Computed values

Within r²SCAN shifted to the HSE06 gap+SOC, Ra2IBrF2 [P4mm] is found to have a lowest photon energy with direct absorption coefficient α_dir ≥ 1 μm⁻¹ of 5.51 eV, a theoretical optical absorption onset relative to Eg of 0.21 eV, a lowest photon energy with direct absorption coefficient α_dir ≥ 10 μm⁻¹ of 6.40 eV, a direct absorption coefficient at 589 nm of 0.00 per μm and a theoretical maximum power conversion efficiency of a 0.5 μm thick solar cell from direct absorption of 0.0 %.

Cs2(OH)At [P21/m] was studied in r²SCAN+rVV10 shifted to the HSE06 gap, where its lowest photon energy with direct absorption coefficient α_dir ≥ 1 μm⁻¹ equals 4.03 eV, its theoretical optical absorption onset relative to Eg equals 0.13 eV, its lowest photon energy with direct absorption coefficient α_dir ≥ 10 μm⁻¹ equals 5.03 eV, its direct absorption coefficient at 589 nm equals 0.00 per μm and its theoretical maximum power conversion efficiency of a 0.5 μm thick solar cell from direct absorption equals 0.0 %.

Within r²SCAN shifted to the HSE06 gap, Y₅O₁₀Se₂Br₃ [#12] is found to have a lowest photon energy with direct absorption coefficient α_dir ≥ 1 μm⁻¹ of 5.01 eV, a theoretical optical absorption onset relative to Eg of 0.02 eV, a lowest photon energy with direct absorption coefficient α_dir ≥ 10 μm⁻¹ of 5.16 eV, a direct absorption coefficient at 589 nm of 0.00 per μm and a theoretical maximum power conversion efficiency of a 0.5 μm thick solar cell from direct absorption of 0.0 %.

Within r²SCAN shifted to the HSE06 gap, Fr2TlZrOF5 [I4mm] is found to have a lowest photon energy with direct absorption coefficient α_dir ≥ 1 μm⁻¹ of 5.63 eV, a theoretical optical absorption onset relative to Eg of 0.38 eV, a lowest photon energy with direct absorption coefficient α_dir ≥ 10 μm⁻¹ of 5.75 eV, a direct absorption coefficient at 589 nm of 0.00 per μm and a theoretical maximum power conversion efficiency of a 0.5 μm thick solar cell from direct absorption of 0.0 %.

CsKN₂O₆ [#15] was studied in r²SCAN shifted to the HSE06 gap, where its lowest photon energy with direct absorption coefficient α_dir ≥ 1 μm⁻¹ equals 5.71 eV, its theoretical optical absorption onset relative to Eg equals 0.50 eV, its lowest photon energy with direct absorption coefficient α_dir ≥ 10 μm⁻¹ equals 6.68 eV, its direct absorption coefficient at 589 nm equals 0.00 per μm and its theoretical maximum power conversion efficiency of a 0.5 μm thick solar cell from direct absorption equals 0.0 %.

TcS₂O₈ [#15] was studied in r²SCAN+rVV10 shifted to the HSE06 gap, where its lowest photon energy with direct absorption coefficient α_dir ≥ 1 μm⁻¹ equals 3.72 eV, its theoretical optical absorption onset relative to Eg equals 0.03 eV, its lowest photon energy with direct absorption coefficient α_dir ≥ 10 μm⁻¹ equals 3.72 eV, its direct absorption coefficient at 589 nm equals 0.00 per μm and its theoretical maximum power conversion efficiency of a 0.5 μm thick solar cell from direct absorption equals 0.5 %.

Within r²SCAN+rVV10 shifted to the HSE06 gap, HoDy₂Rb₃S₆ [#12] (remark: 4f levels left out) is found to have a lowest photon energy with direct absorption coefficient α_dir ≥ 1 μm⁻¹ of 3.88 eV, a theoretical optical absorption onset relative to Eg of 0.68 eV, a lowest photon energy with direct absorption coefficient α_dir ≥ 10 μm⁻¹ of 3.95 eV, a direct absorption coefficient at 589 nm of 0.00 per μm and a theoretical maximum power conversion efficiency of a 0.5 μm thick solar cell from direct absorption of 0.1 %.

Within r²SCAN+U shifted to the HSE06 gap, UIn₂NaBr₆ [#146] is found to have a lowest photon energy with direct absorption coefficient α_dir ≥ 1 μm⁻¹ of 2.95 eV, a theoretical optical absorption onset relative to Eg of 0.07 eV, a lowest photon energy with direct absorption coefficient α_dir ≥ 10 μm⁻¹ of 3.45 eV, a direct absorption coefficient at 589 nm of 0.00 per μm and a theoretical maximum power conversion efficiency of a 0.5 μm thick solar cell from direct absorption of 5.0 %.

PuLi₄O₅ [#87] was studied in r²SCAN shifted to the HSE06 gap, where its lowest photon energy with direct absorption coefficient α_dir ≥ 1 μm⁻¹ equals 2.94 eV, its theoretical optical absorption onset relative to Eg equals 0.13 eV, its lowest photon energy with direct absorption coefficient α_dir ≥ 10 μm⁻¹ equals 4.32 eV, its direct absorption coefficient at 589 nm equals 0.00 per μm and its theoretical maximum power conversion efficiency of a 0.5 μm thick solar cell from direct absorption equals 2.9 %.

Within r²SCAN shifted to the HSE06 gap, Nd₂GeO₅ [#14] (remark: 4f levels left out) is found to have a lowest photon energy with direct absorption coefficient α_dir ≥ 1 μm⁻¹ of 5.76 eV, a theoretical optical absorption onset relative to Eg of 0.07 eV, a lowest photon energy with direct absorption coefficient α_dir ≥ 10 μm⁻¹ of 6.46 eV, a direct absorption coefficient at 589 nm of 0.00 per μm and a theoretical maximum power conversion efficiency of a 0.5 μm thick solar cell from direct absorption of 0.0 %.

Within r²SCAN shifted to the HSE06 gap, PdTb₂BaO₅ [#127] (remark: 4f levels left out) is found to have a lowest photon energy with direct absorption coefficient α_dir ≥ 1 μm⁻¹ of 4.12 eV, a theoretical optical absorption onset relative to Eg of 0.19 eV, a lowest photon energy with direct absorption coefficient α_dir ≥ 10 μm⁻¹ of 4.28 eV, a direct absorption coefficient at 589 nm of 0.00 per μm and a theoretical maximum power conversion efficiency of a 0.5 μm thick solar cell from direct absorption of 0.0 %.

ZnNiP2O7 [P-1] was studied in r²SCAN+U shifted to the HSE06 gap, where its lowest photon energy with direct absorption coefficient α_dir ≥ 1 μm⁻¹ equals 5.64 eV, its theoretical optical absorption onset relative to Eg equals 0.10 eV, its lowest photon energy with direct absorption coefficient α_dir ≥ 10 μm⁻¹ equals 6.90 eV, its direct absorption coefficient at 589 nm equals 0.00 per μm and its theoretical maximum power conversion efficiency of a 0.5 μm thick solar cell from direct absorption equals 0.0 %.

CrGaNa₂F₈ [#65] was studied in r²SCAN+U shifted to the HSE06 gap, where its lowest photon energy with direct absorption coefficient α_dir ≥ 1 μm⁻¹ equals 7.48 eV, its theoretical optical absorption onset relative to Eg equals 2.26 eV, its lowest photon energy with direct absorption coefficient α_dir ≥ 10 μm⁻¹ equals 7.66 eV, its direct absorption coefficient at 589 nm equals 0.00 per μm and its theoretical maximum power conversion efficiency of a 0.5 μm thick solar cell from direct absorption equals 0.0 %.

Within r²SCAN+rVV10 shifted to the HSE06 gap, InK₃I₄ [#65] is found to have a lowest photon energy with direct absorption coefficient α_dir ≥ 1 μm⁻¹ of 3.66 eV, a theoretical optical absorption onset relative to Eg of 0.03 eV, a lowest photon energy with direct absorption coefficient α_dir ≥ 10 μm⁻¹ of 4.07 eV, a direct absorption coefficient at 589 nm of 0.00 per μm and a theoretical maximum power conversion efficiency of a 0.5 μm thick solar cell from direct absorption of 0.7 %.

Within r²SCAN shifted to the HSE06 gap, HfPbF₆ [#67] is found to have a lowest photon energy with direct absorption coefficient α_dir ≥ 1 μm⁻¹ of 6.92 eV, a theoretical optical absorption onset relative to Eg of 0.28 eV, a lowest photon energy with direct absorption coefficient α_dir ≥ 10 μm⁻¹ of 7.08 eV, a direct absorption coefficient at 589 nm of 0.00 per μm and a theoretical maximum power conversion efficiency of a 0.5 μm thick solar cell from direct absorption of 0.0 %.

Within r²SCAN shifted to the HSE06 gap, BiSiF₇ [#4] is found to have a lowest photon energy with direct absorption coefficient α_dir ≥ 1 μm⁻¹ of 7.61 eV, a theoretical optical absorption onset relative to Eg of 0.51 eV, a lowest photon energy with direct absorption coefficient α_dir ≥ 10 μm⁻¹ of 7.65 eV, a direct absorption coefficient at 589 nm of 0.00 per μm and a theoretical maximum power conversion efficiency of a 0.5 μm thick solar cell from direct absorption of 0.0 %.

C₆H₈Cl₄N₄Pt [#15] was studied in r²SCAN+rVV10 shifted to the HSE06 gap, where its lowest photon energy with direct absorption coefficient α_dir ≥ 1 μm⁻¹ equals 3.47 eV, its theoretical optical absorption onset relative to Eg equals 0.23 eV, its lowest photon energy with direct absorption coefficient α_dir ≥ 10 μm⁻¹ equals 3.90 eV, its direct absorption coefficient at 589 nm equals 0.00 per μm and its theoretical maximum power conversion efficiency of a 0.5 μm thick solar cell from direct absorption equals 1.5 %.

MnPbNaBr₅ [#15] was studied in r²SCAN+U+rVV10 shifted to the HSE06 gap, where its lowest photon energy with direct absorption coefficient α_dir ≥ 1 μm⁻¹ equals 4.11 eV, its theoretical optical absorption onset relative to Eg equals 0.01 eV, its lowest photon energy with direct absorption coefficient α_dir ≥ 10 μm⁻¹ equals 4.41 eV, its direct absorption coefficient at 589 nm equals 0.00 per μm and its theoretical maximum power conversion efficiency of a 0.5 μm thick solar cell from direct absorption equals 0.0 %.

ZnSr₃Ge₂O₈ [#164] was studied in r²SCAN shifted to the HSE06 gap, where its lowest photon energy with direct absorption coefficient α_dir ≥ 1 μm⁻¹ equals 5.37 eV, its theoretical optical absorption onset relative to Eg equals 0.22 eV, its lowest photon energy with direct absorption coefficient α_dir ≥ 10 μm⁻¹ equals 6.08 eV, its direct absorption coefficient at 589 nm equals 0.00 per μm and its theoretical maximum power conversion efficiency of a 0.5 μm thick solar cell from direct absorption equals 0.0 %.

Within r²SCAN+U shifted to the HSE06 gap, CrGdSeO₆ [#163] is found to have a lowest photon energy with direct absorption coefficient α_dir ≥ 1 μm⁻¹ of 3.92 eV, a theoretical optical absorption onset relative to Eg of 0.11 eV, a lowest photon energy with direct absorption coefficient α_dir ≥ 10 μm⁻¹ of 4.20 eV, a direct absorption coefficient at 589 nm of 0.00 per μm and a theoretical maximum power conversion efficiency of a 0.5 μm thick solar cell from direct absorption of 0.1 %.

Within r²SCAN shifted to the HSE06 gap+SOC, K₂UO₄ (potassium monouranate) [#55] is found to have a lowest photon energy with direct absorption coefficient α_dir ≥ 1 μm⁻¹ of 4.02 eV, a theoretical optical absorption onset relative to Eg of 0.32 eV, a lowest photon energy with direct absorption coefficient α_dir ≥ 10 μm⁻¹ of 4.52 eV, a direct absorption coefficient at 589 nm of 0.00 per μm and a theoretical maximum power conversion efficiency of a 0.5 μm thick solar cell from direct absorption of 0.2 %.

Ag(C₄H₄N₂)(NO₂) [#15] was studied in r²SCAN+rVV10 shifted to the HSE06 gap, where its lowest photon energy with direct absorption coefficient α_dir ≥ 1 μm⁻¹ equals 2.95 eV, its theoretical optical absorption onset relative to Eg equals 0.06 eV, its lowest photon energy with direct absorption coefficient α_dir ≥ 10 μm⁻¹ equals 4.84 eV, its direct absorption coefficient at 589 nm equals 0.00 per μm and its theoretical maximum power conversion efficiency of a 0.5 μm thick solar cell from direct absorption equals 4.7 %.

ErCu(TeO3)2Cl [P21/c] was studied in r²SCAN shifted to the HSE06 gap (remark: 4f levels left out), where its lowest photon energy with direct absorption coefficient α_dir ≥ 1 μm⁻¹ equals 3.88 eV, its theoretical optical absorption onset relative to Eg equals 0.02 eV, its lowest photon energy with direct absorption coefficient α_dir ≥ 10 μm⁻¹ equals 3.93 eV, its direct absorption coefficient at 589 nm equals 0.00 per μm and its theoretical maximum power conversion efficiency of a 0.5 μm thick solar cell from direct absorption equals 0.1 %.

CuSeO4 [P-1] was studied in r²SCAN shifted to the HSE06 gap, where its lowest photon energy with direct absorption coefficient α_dir ≥ 1 μm⁻¹ equals 4.13 eV, its theoretical optical absorption onset relative to Eg equals 0.06 eV, its lowest photon energy with direct absorption coefficient α_dir ≥ 10 μm⁻¹ equals 4.19 eV, its direct absorption coefficient at 589 nm equals 0.00 per μm and its theoretical maximum power conversion efficiency of a 0.5 μm thick solar cell from direct absorption equals 0.0 %.

Within r²SCAN+rVV10 shifted to the HSE06 gap, AgAuF₄ (silver tetrafluoroaurate) [#15] is found to have a lowest photon energy with direct absorption coefficient α_dir ≥ 1 μm⁻¹ of 3.35 eV, a theoretical optical absorption onset relative to Eg of 0.17 eV, a lowest photon energy with direct absorption coefficient α_dir ≥ 10 μm⁻¹ of 3.69 eV, a direct absorption coefficient at 589 nm of 0.00 per μm and a theoretical maximum power conversion efficiency of a 0.5 μm thick solar cell from direct absorption of 1.9 %.

Within r²SCAN shifted to the HSE06 gap, V₂CaTeO₈ [#12] is found to have a lowest photon energy with direct absorption coefficient α_dir ≥ 1 μm⁻¹ of 2.94 eV, a theoretical optical absorption onset relative to Eg of 0.30 eV, a lowest photon energy with direct absorption coefficient α_dir ≥ 10 μm⁻¹ of 3.08 eV, a direct absorption coefficient at 589 nm of 0.00 per μm and a theoretical maximum power conversion efficiency of a 0.5 μm thick solar cell from direct absorption of 4.6 %.

AlLa₄LiO₈ [#65] was studied in r²SCAN shifted to the HSE06 gap, where its lowest photon energy with direct absorption coefficient α_dir ≥ 1 μm⁻¹ equals 5.35 eV, its theoretical optical absorption onset relative to Eg equals 1.64 eV, its lowest photon energy with direct absorption coefficient α_dir ≥ 10 μm⁻¹ equals 5.92 eV, its direct absorption coefficient at 589 nm equals 0.00 per μm and its theoretical maximum power conversion efficiency of a 0.5 μm thick solar cell from direct absorption equals 0.0 %.

PbCd(CO3)2 [R-3] was studied in r²SCAN shifted to the HSE06 gap, where its lowest photon energy with direct absorption coefficient α_dir ≥ 1 μm⁻¹ equals 5.40 eV, its theoretical optical absorption onset relative to Eg equals 0.47 eV, its lowest photon energy with direct absorption coefficient α_dir ≥ 10 μm⁻¹ equals 5.70 eV, its direct absorption coefficient at 589 nm equals 0.00 per μm and its theoretical maximum power conversion efficiency of a 0.5 μm thick solar cell from direct absorption equals 0.0 %.

La3Zn3SbSi2O14 [P321] was studied in r²SCAN shifted to the HSE06 gap, where its lowest photon energy with direct absorption coefficient α_dir ≥ 1 μm⁻¹ equals 5.62 eV, its theoretical optical absorption onset relative to Eg equals 0.40 eV, its lowest photon energy with direct absorption coefficient α_dir ≥ 10 μm⁻¹ equals 6.30 eV, its direct absorption coefficient at 589 nm equals 0.00 per μm and its theoretical maximum power conversion efficiency of a 0.5 μm thick solar cell from direct absorption equals 0.0 %.

C₁₂H₁₂CoN₁₀O₂ [#14] was studied in r²SCAN+rVV10 shifted to the HSE06 gap, where its lowest photon energy with direct absorption coefficient α_dir ≥ 1 μm⁻¹ equals 4.22 eV, its theoretical optical absorption onset relative to Eg equals 0.37 eV, its lowest photon energy with direct absorption coefficient α_dir ≥ 10 μm⁻¹ equals 4.35 eV, its direct absorption coefficient at 589 nm equals 0.00 per μm and its theoretical maximum power conversion efficiency of a 0.5 μm thick solar cell from direct absorption equals 0.0 %.

AgLi₅Se₃ [#15] was studied in r²SCAN shifted to the HSE06 gap, where its lowest photon energy with direct absorption coefficient α_dir ≥ 1 μm⁻¹ equals 2.89 eV, its theoretical optical absorption onset relative to Eg equals 0.07 eV, its lowest photon energy with direct absorption coefficient α_dir ≥ 10 μm⁻¹ equals 3.58 eV, its direct absorption coefficient at 589 nm equals 0.00 per μm and its theoretical maximum power conversion efficiency of a 0.5 μm thick solar cell from direct absorption equals 5.9 %.

Zr₂ON₂ [#5] was studied in r²SCAN shifted to the HSE06 gap, where its lowest photon energy with direct absorption coefficient α_dir ≥ 1 μm⁻¹ equals 3.17 eV, its theoretical optical absorption onset relative to Eg equals 0.04 eV, its lowest photon energy with direct absorption coefficient α_dir ≥ 10 μm⁻¹ equals 3.47 eV, its direct absorption coefficient at 589 nm equals 0.00 per μm and its theoretical maximum power conversion efficiency of a 0.5 μm thick solar cell from direct absorption equals 3.0 %.